Computed values

cubic Ba<sub>2</sub>TiSnO<sub>6</sub> (No. 225) | hybrid DFT (HSE06) (remark: doubtful: it includes the strain energy of another functional's geometry) | enthalpy of mixing ΔH<sub>mix</sub> from the R3m end members BaTiO<sub>3</sub> and BaSnO<sub>3</sub> -3.434 meV atom⁻¹